First-principles data

At the rev-vdW-DF2 level, monoclinic In$_3$Al$_3$Se$_2$Te$_4$ in Cm, monoclinic (+1% (001) biaxial strain) shows a strain-induced change in total energy of 0.979 meV atom⁻¹ and a mean in-plane stress σ$_∥$ (positive = tensile) of 0.492 GPa.
At the PET-OMat-S (machine-learned potential) level, Cs3Cl2Br in P-6m2 (+1.6% uniaxial strain along [0001]) shows a strain-induced change in total energy of 0.702 meV atom⁻¹ and a uniaxial stress σ (positive in tension) of 0.311 GPa.